Q: What does PBEsol ΔSCF on r2SCAN geometries give for Sn on In's site next to a vacancy of P in zinc-blende InP (space group F-43m) (charge +2, atom: P with 3 In at 2.57 to 2.59 Å and 1 Sn at 2.61 Å, 2.6 Å from the defect) (remark: such values missed their lab check, which had only other elements; one k-point can split like atoms by about 0.3 eV)?
A: The P 2p core-level shift (CLS) referenced to the ideal bulk crystal is 0.46 eV.

Q: What does PBEsol ΔSCF on r2SCAN geometries give for Si on Ga's site next to Si on Ga's site in zinc-blende GaP (space group F-43m) (charge 0, atom: P with 2 Si at 2.25 to 2.28 Å and 2 Ga at 2.39 Å, 2.3 Å from the defect) (remark: such values missed their lab check, which had only other elements; one k-point can split like atoms by about 0.3 eV)?
A: The P 2p core-level shift (CLS) referenced to the ideal bulk crystal is 0.26 eV.

Q: What does PBEsol ΔSCF on r2SCAN geometries give for P on N's site next to a vacancy of Ga in wurtzite GaN (space group P63mc) (charge -3, atom: P with 3 Ga at 2.23 to 2.24 Å, part of the defect) (remark: such values missed their lab check, which had only other elements)?
A: The P 2p core-level shift with respect to P_Ga in the +2 charge state is -7.30 eV.